Calculated properties

Compound, Theory, As-C distance to the leaving ligand in the reactant [Å], Total Wiberg-Mayer bond order to the leaving ligand, Relaxed force constant of the bond that breaks [N/m], Bader charge on the leaving ligand in the reactant [e], Electronic dissociation energy to unrelaxed fragments [kJ/mol]
gas-phase reaction AsMe2(iPr) → AsMe2 + iPr, PBE0-D3(BJ), 1.983, 0.93, 226, -0.26, 285
the gas-phase reaction AsMe2(vinyl) → AsMe2 + vinyl, PBE0-D3(BJ), 1.940, 0.96, 267, -0.35, 331